Calculated properties

the reaction MoO2(acac)2* → MoO(acac)2* + O* on Mo(110) precovered with 4.6 NH per nm², 1.75 nm² cell, acac: acetylacetonate / rev-vdW-DF2 (remark: the barrier may be too high, as the path starts above the reactants' lowest state; the layer rearranges into a higher form than its reference, and a lower one may exist) / Mo-O bond length in the transition state (breaking bond): 3.02 Å / transition-state imaginary-mode wavenumber with immobile slab atoms, sign dropped: 175 cm⁻¹ / Bader charge on the adsorbate in the transition state (net): -2.62 e / ZPE correction to Ea,fwd: -0.02 eV